{"formula": "hydroxylated m-HfO₂(-111) surface (OH coverage: 2.3 nm⁻² terminal, 2.3 nm⁻² bridging)", "case": "band of the antisymmetric Mo-F stretch of F bonded to Mo (one mode per cell) at the reacting site after the step O-H* + MoF6 → O-MoF5* + HF, 1.3 nm² cell", "xc": "DFT (PBEsol)", "remark": "such values missed their lab check in r2SCAN+rVV10; other bonds also changed, which the equation doesn't show; the product may have lower forms", "harmonic wavenumber [cm-1]": 633}
{"formula": "a-InZnO (In:Zn = 1:5)", "case": "metal with the most spin at an O vacancy holding one H (charge 0; with one electron trapped on metals)", "xc": "LAK on r2SCAN geometries", "remark": "not checked against measurements; a learned potential made the glass; the isotropic part lacks core polarization; such forms are almost never the stable ones; most sites may ionize in a larger cell; some sites aren't minima in HSE06; some sites have a separate and much higher structure than the next lower charge's", "A_iso for ¹¹⁵In (mean, 6 In sites) [MHz]": 3227, "lowest ¹¹⁵In Fermi contact hyperfine coupling over 6 sites where the metal in question is In [MHz]": 1024, "¹¹⁵In isotropic hyperfine parameter a_iso (upper end of the range over 6 sites where that metal is In) [MHz]": 6540, "spread (1σ) of the ¹¹⁵In Fermi contact coupling constant over 6 sites where that is In [MHz]": 1979}
{"formula": "excess Ir atom in non-crystalline ZrSiO₄", "case": "charge +3, mean over cells' lowest sites", "xc": "DFT (r2SCAN)", "remark": "this method missed its lab check; a learned potential made the glass", "shortest interatomic distance from Ir [Å]": 1.93}
{"formula": "H-terminated Ge(111) (one H per surface Ge atom)", "case": "etch step (*Ge)GeBr3 + H2O(g) → *GeH + GeBr3(OH)(g) (H2O breaking the last Ge-Ge back bond), 1.25 nm² cell", "xc": "HSE06-D3(BJ)//r2SCAN+rVV10", "remark": "r2SCAN+rVV10 missed its lab check on barriers; a barrierless path may exist; a lower path may exist; its electronic state is in doubt", "barrier height ΔE‡ above the adsorbed pre-reaction complex [eV]": 2.48, "E(TS) − E(separated reactants) [eV]": 2.24, "energy barrier for the back reaction from the adsorbed product complex [eV]": 1.59, "overall activation energy (maximum energy rise from any state to any later state, desorption included) [eV]": 2.48}
{"formula": "conversion of [TeO(C₂O₄)(OH)₃]⁻ and C₂H₂O₄ into [TeO(C₂HO₄)₂(OH)₃]⁻ in water", "case": "ligand, in any protonation state: oxalate", "xc": "PBE0-D3(BJ)/SMD//B3LYP-D4 with 12 explicit outer waters", "remark": "not checked against measurements, and ωB97M-V/SMD's mean absolute error on binding constants is 2.5 log units", "logarithmic equilibrium constant log K at 25 °C": -8.4}
{"formula": "first transition state in the aqueous oxidation of the Ge-Si bond of Ge(SiH3)2(OH)-SiH3 (a cluster model of SiGe) by H2O2 with F⁻", "case": "3 further explicit waters, etchant at 1 mol/L, its parts already together, multistep oxidation; at this point: Si-F forms", "xc": "B3LYP-D4/C-PCM", "distance between the central Ge and the leaving Si [Å]": 2.429, "magnitude of the imaginary wavenumber [cm-1]": 74}
{"formula": "a-InZnO (In:Zn = 1:3)", "case": "O atom (of a hydroxyl; neighbours Zn at 2.04 Å (which has 4 O), Zn at 2.07 Å (4 O), In at 2.31 Å (6 O); H at 1.005 Å; 1.01 Å from the defect) at interstitial H (charge +1; as a hydroxyl; nearest metals Zn at 2.2 Å, Zn at 2.5 Å, In at 2.7 Å, In at 2.8 Å and Zn at 2.8 Å)", "xc": "DFT (r2SCAN)", "remark": "not checked against measurements; a learned potential made the glass; without the cell's charged background, about 0.2 eV higher per unit of positive charge; with the core hole its sign may differ", "initial-state O 1s core-level binding energy shift relative to the O average in the defect-free film [eV]": 0.89, "initial-state O 1s core-level binding energy shift relative to the same atom in the defect-free structure [eV]": 1.11}
{"formula": "chlorine interstitial (Cl_i) in amorphous Ga-Zn oxide with Ga:Zn = 5:1", "case": "Fermi level at the conduction band minimum, against ½Cl2", "xc": "DFT (r2SCAN)", "remark": "a learned potential made the glass; not checked against measurements", "SD of E_form over sites (charge state -1) [eV]": 0.23}
{"formula": "InGaZnO4", "sg": "P2/m", "case": "Au on Ga's site, Ga and Zn ordered in rows, charge -1, spin 1/2, about Cs symmetry, nucleus: O with 1 Au at 2.07 Å and 3 In at 2.17 to 2.21 Å, 2.07 Å from the atom with the most spin", "xc": "PBEsol on HSE06 geometries", "¹⁷O hyperfine coupling (A_xx + A_yy + A_zz)/3 [MHz]": -29.6, "uniaxial hyperfine constant b of the oxygen-17 nucleus (A∥ = a + 2b) [MHz]": -12.0, "nuclear quadrupole coupling constant of ¹⁷O [MHz]": -3.41, "Voronoi atomic spin population ρ [electrons]": 0.079}
{"formula": "sapphire (aluminium oxide)", "case": "Be_Al center, charge 0, spin 1/2, about C1 symmetry, nucleus: O with 3 Al at 1.79 to 1.86 Å, 2.7 Å from the atom with the most spin", "xc": "r2SCAN on HSE06 geometries", "remark": "in a test radical the isotropic part was over 25% off the all-electron value", "¹⁷O hyperfine coupling (A_xx + A_yy + A_zz)/3 [MHz]": -4.97, "uniaxial hyperfine constant b of the oxygen-17 nucleus (A∥ = a + 2b) [MHz]": -5.98}
{"formula": "protolytic elimination of HF from HfF₃I + HI to form HfF₂I₂ in the gas phase", "xc": "PW6B95-D3(BJ)//ωB97X-D3(BJ)", "remark": "the same calculation in ωB97M-V missed its lab check on activation energies; the saddle lies below the separated products", "298 K activation enthalpy for the singlet channel measured from the separated-reactant asymptote [kJ mol⁻¹]": 31.7}
{"formula": "5-layer stack of H-MoTe2 in AbA BcB AbA BcB CaC stacking", "case": "sites lettered from the bottom, anions in capitals", "xc": "DFT (LDA)", "remark": "not checked against measurements; the LDA lacks long-range dispersion", "interlayer binding energy per unit area per interface [meV/Å^2]": 13.63}
{"formula": "amorphous phase of In-Ga-Zn-O with 2:1:3 cation stoichiometry", "case": "O atom (bonded to 3 In and 1 Zn; 3.80 Å from the defect) at an O vacancy (charge 0; the missing O was bonded to 2 In and 2 Zn; nearest metals In at 1.6 Å, Zn at 1.8 Å, In at 2.3 Å, Zn at 2.5 Å and Zn at 3.4 Å)", "xc": "LAK on r2SCAN geometries", "remark": "such values missed their lab check; a learned potential made the glass", "¹⁷O quadrupolar coupling constant C_Q [MHz]": 2.10}
{"formula": "monolayer HfOF₂ in the NbOI₂ structure", "case": "in a form with no polar shift, on its own relaxed lattice", "xc": "DFT (LDA)", "remark": "not checked against measurements; it has no polar well", "total energy with respect to the polar structure [meV per 8-atom cell]": 0.0}
{"formula": "an O vacancy near the interface of SiO2 on the polar faces of GaN", "case": "1.2 Å into the amorphous SiO2 from interface 1, the Ga face, (0001), of GaN against SiO2, total charge +2, reaction: H in the O vacancy + H on a nearby anion → the vacancy + H2", "xc": "HISS", "remark": "one path at one site in one model; not checked against measurements", "ΔE‡ (forward) [eV]": 0.62, "activation energy for the reverse reaction, E_a,r [eV]": 0.77, "reaction energy (negative = exothermic) [eV]": -0.15}
{"formula": "hydroxyl-terminated bixbyite In₂O₃(111) with 3.4 bridging OH groups per square nanometer", "case": "O atom (in C2H6InO3; bonded to 2 O) of the adsorbed product of the step O-InMe2* + O3 → O-InMe(CH2-OOOH)* (earlier: InMe3 binds at O-H and loses Me as CH4), coverage 0.56 per nm²", "xc": "r2SCAN ΔSCF on r2SCAN+rVV10 geometries", "remark": "its lab check passed, but had no case like this; the product may have lower forms; less sure, as electrons probably drifted into a level that the hole pulls down", "E_B(O 1s) (adsorbate-free surface E_vac = 0, calibrated to one experimental line) [eV]": 539.09, "O 1s chemical shift referenced to the substrate's own O 1s line [eV]": 5.22, "final-state component of the O 1s CLS (referenced to the substrate line) [eV]": 0.49}
{"formula": "diamond cubic Si", "sg": "Fd-3m", "case": "Au on Si's site next to interstitial Mn, charge 0, spin 2, about Cs symmetry, nucleus: Au with 4 Si at 2.33 to 2.47 Å and 1 Mn at 2.54 Å, part of the defect, 2.54 Å from the atom with the most spin", "xc": "r2SCAN on HSE06 geometries", "remark": "transition-metal guests' couplings missed their lab check; sensitive to the k-mesh; rough, as it's sensitive to the k-mesh; the orbital term is left out, and may be large", "isotropic HFCC of gold-197 [MHz]": 9.27, "¹⁹⁷Au anisotropic hyperfine coupling b (A_∥ = a + 2b) [MHz]": -2.97}
{"formula": "ordered Hf₀.₅Zr₀.₅O₂", "sg": "Pc, No. 7", "case": "Al_Hf–Hᵢ pair, polar orthorhombic phase, Hf and Zr in alternate (001) planes, charge -1, spin 1/2, about C1 symmetry, nucleus: O with 2 Hf at 2.03 to 2.16 Å and 1 Zr at 2.12 Å, 3.52 Å from the atom with the most spin", "xc": "hybrid DFT (HSE06)", "remark": "this charge is never the stable one", "¹⁷O hyperfine coupling (A_xx + A_yy + A_zz)/3 [MHz]": -20.2, "uniaxial hyperfine constant b of the oxygen-17 nucleus (A∥ = a + 2b) [MHz]": -3.14, "nuclear quadrupole coupling constant of ¹⁷O [MHz]": 1.76, "EFG asymmetry (V_xx − V_yy)/V_zz": 0.46, "Voronoi atomic spin population ρ [electrons]": 0.046, "site-projected net spin of s character (PAW sphere) [electrons]": 0.002}
{"formula": "cubic gallium monophosphide", "case": "Hg_Ga center, in its lowest form at each charge", "xc": "DD-r2SCAN", "remark": "not checked against measurements", "lowest principal value of the force dipole tensor at defect charge q = 0 (positive when it dilates the crystal) [eV]": 0.2, "second-largest principal component of the elastic dipole tensor for charge state 0 (positive if the defect expands the lattice) [eV]": 7.1, "highest principal component of the elastic dipole tensor, P_max (charge state 0, positive for expansion of the host) [eV]": 7.1}
{"formula": "SiN:H (Si-rich, amorphous, H content 13 at.%, model Si₅₂N₅₆H₁₆)", "case": "one NH3 molecule, at one cell's bottleneck, centred 1.72 Å from the nearest atom of the undisturbed glass, closest contact N to Si 1.77 Å", "xc": "transition-state theory on r2SCAN+rVV10", "remark": "not checked against measurements; the glass is a bond-switching model; bonds of the glass change; for the intact gas, which may also react with the glass; the gas reacts beyond the saddle; a lower path may be missing; uncertain by an order of magnitude or more; a real film may be far more permeable", "common logarithm of that cell's permeation coefficient in mol/(m s Pa) for a dilute gas at 200 °C": -53.4, "common logarithm of that cell's permeation coefficient in mol/(m s Pa) for a dilute gas at 400 °C": -42.5}
{"formula": "cleavage of the Ti–O bond of TiF₃–OSi(OH)₃, a molecular model of titanium silicate, by HF together with H₃O⁺ in water", "case": "3 further explicit waters, etchant at 1 mol/L, its parts already together, a path on which the metal first binds the new group", "xc": "r2SCAN-D4/SMD//B3LYP-D4", "remark": "this method missed its lab check; the metal has fewer neighbors than in many solids, so may react far more easily than its film; the metal may hold too few waters; ωB97M-V's barriers on metals are below measured ones; forms with a further bridge, which can be much lower, were left out", "ΔG‡ at 25 °C (maximum rise in G from the reactants or any prior minimum) [kJ mol⁻¹]": 31.3, "log10 of the Eyring rate constant per bond (s⁻¹) at 25 °C and 1 M preassociated etchant": 7.3}
{"formula": "wurtzite-phase Al₀.₆₇Sc₀.₃₃N(0001) layer between two platinum (111) contacts held at the same potential", "case": "8 cation planes thick, ordered alloy with zigzag chains of the rarer cation, fcc Pt strained to fit the film, abrupt single-domain model, polarized from bottom to top, with one added H atom in the bottom electrode, one per 55 Å², neutral cell, planes counted from the interface that the polarization points away from", "xc": "r2SCAN+rVV10", "remark": "not checked against measurements", "polar cation–anion offset (out of plane, cation plane no. 7) [Å]": 0.51, "polar cation–anion offset (out of plane, cation plane no. 8) [Å]": 0.56}
{"formula": "gas-phase dissociation AsH2(NMe2)⁺ → AsH2 + NMe2⁺ (rearranged)", "xc": "ωB97M-V//ωB97X-D3(BJ)", "remark": "not checked against measurements", "fragmentation energy at 0 K [eV]": 0.25}
{"formula": "Si-C bond breaking by HF in the water-solvated Si(OH)₃-CH₃ cluster model of a low-permittivity organosilicate", "case": "no further explicit waters, etchant at 1 mol/L, associative path", "xc": "ωB97M-V/SMD//B3LYP-D4", "remark": "this method missed its lab check", "reactant-complex free energy at 25 °C, referenced to the free reactants [kJ mol⁻¹]": 4.1, "ΔG at 25 °C from the separated reactants to the first transition state (Si–F bond formation with hydrogen transfer) [kJ mol⁻¹]": 97.6, "ΔG of the adduct intermediate with respect to the separate reactants at 25 °C [kJ mol⁻¹]": 54.5, "G_rel(TS2) at 25 °C (Si–C bond rupture and H transfer, separated reactants = 0) [kJ mol⁻¹]": 158.1, "product-complex free energy at 25 °C, referenced to the free reactants [kJ mol⁻¹]": -111.4}